DFT results

Q: What does r²SCAN give for Y2Pt2Sn (Cmmm)?
A: The Re εr at 633 nm wavelength is 5.6 and the imaginary part of the dielectric constant at a wavelength of 633 nm is 16.

Q: What does r²SCAN give for HfMn₂Si₂ (I4/mmm)?
A: The Re εr at 633 nm wavelength is 3.0 and the imaginary part of the dielectric constant at a wavelength of 633 nm is 20.

Task: estimate the r²SCAN result for Sc₄Ga₃Sn (Pmm2).
Answer: Re εr at 633 nm wavelength 1.1 and imaginary part of the dielectric constant at a wavelength of 633 nm 14

Task: estimate the r²SCAN result for CaRuSn (P4/nmm).
Answer: Re εr at 633 nm wavelength -0.05 and imaginary part of the dielectric constant at a wavelength of 633 nm 16

Task: estimate the r²SCAN result for LaAu9Zn3 (C2/m).
Answer: Re εr at 633 nm wavelength -14 and imaginary part of the dielectric constant at a wavelength of 633 nm 15

Task: estimate the r²SCAN result for ZrW₁₄Mo (Cmmm).
Answer: Re εr at 633 nm wavelength -0.53 and imaginary part of the dielectric constant at a wavelength of 633 nm 26

Q: What does r²SCAN give for Pd3Zn (Pmmn)?
A: The Re εr at 633 nm wavelength is -7.2 and the imaginary part of the dielectric constant at a wavelength of 633 nm is 21.

Task: estimate the r²SCAN result for Y₃IrCu₂Al₃ (P6̄2m).
Answer: Re εr at 633 nm wavelength 2.7 and imaginary part of the dielectric constant at a wavelength of 633 nm 13

Task: estimate the r²SCAN result for Mg5Cu6Zn (Immm).
Answer: Re εr at 633 nm wavelength -10 and imaginary part of the dielectric constant at a wavelength of 633 nm 20

Task: estimate the r²SCAN result for WIr2 (Cmcm).
Answer: Re εr at 633 nm wavelength 12 and imaginary part of the dielectric constant at a wavelength of 633 nm 31

Q: What does r²SCAN give for Ca2LaZn2Ga2 (R-3m)?
A: The Re εr at 633 nm wavelength is -6.0 and the imaginary part of the dielectric constant at a wavelength of 633 nm is 16.

Q: What does r²SCAN give for L12 yttrium trialuminide?
A: The Re εr at 633 nm wavelength is 7.6 and the imaginary part of the dielectric constant at a wavelength of 633 nm is 35.

Task: estimate the r²SCAN result for LaRh₂Ga₅ (Immm).
Answer: Re εr at 633 nm wavelength -3.0 and imaginary part of the dielectric constant at a wavelength of 633 nm 18

Q: What does r²SCAN give for HfTi₂AuC (P4/mmm)?
A: The Re εr at 633 nm wavelength is 8.9 and the imaginary part of the dielectric constant at a wavelength of 633 nm is 21.

Task: estimate the r²SCAN result for Pd₃Cu₃B (Fd3̄m).
Answer: Re εr at 633 nm wavelength -3.1 and imaginary part of the dielectric constant at a wavelength of 633 nm 21

Q: What does r²SCAN give for Sc₃Ge₇ (Cmmm)?
A: The Re εr at 633 nm wavelength is -11 and the imaginary part of the dielectric constant at a wavelength of 633 nm is 32.

Task: estimate the r²SCAN result for Pd₂Au₃ (Cmcm).
Answer: Re εr at 633 nm wavelength -6.8 and imaginary part of the dielectric constant at a wavelength of 633 nm 19

Task: estimate the r²SCAN result for TaTcSi (P6̄2m).
Answer: Re εr at 633 nm wavelength 19 and imaginary part of the dielectric constant at a wavelength of 633 nm 23

Task: estimate the r²SCAN result for Sr₃Pd₃Zn (Cmcm).
Answer: Re εr at 633 nm wavelength -3.0 and imaginary part of the dielectric constant at a wavelength of 633 nm 9.7

Q: What does r²SCAN give for Nb₂MoB₆ (P6/mmm)?
A: The Re εr at 633 nm wavelength is -14 and the imaginary part of the dielectric constant at a wavelength of 633 nm is 23.

Q: What does r²SCAN give for Zr₆IrAl₂ (P6̄2m)?
A: The Re εr at 633 nm wavelength is 2.9 and the imaginary part of the dielectric constant at a wavelength of 633 nm is 22.

Task: estimate the r²SCAN result for V4Mo3Pd (P4/mmm).
Answer: Re εr at 633 nm wavelength -9.7 and imaginary part of the dielectric constant at a wavelength of 633 nm 30

Q: What does r²SCAN give for CaIr₃Ga₄ (P4/mmm)?
A: The Re εr at 633 nm wavelength is -4.7 and the imaginary part of the dielectric constant at a wavelength of 633 nm is 18.

Q: What does r²SCAN give for ScTi2GaC (P4/mmm)?
A: The Re εr at 633 nm wavelength is 17 and the imaginary part of the dielectric constant at a wavelength of 633 nm is 21.